Q: What does DFT-PBE give for Be12Ta (space group I4/mmm)?
A: The density of electronic states g(E) within roughly 0.4 eV on either side of the Fermi level is 0.186 states/eV per atom.

Task: estimate the WC result for TiMoN2 (space group P-6) (biaxially strained by +4.5% in the (0001) plane, cell otherwise fixed).
Answer: density of electronic states g(E) within roughly 0.4 eV on either side of the Fermi level 0.211 states/eV per atom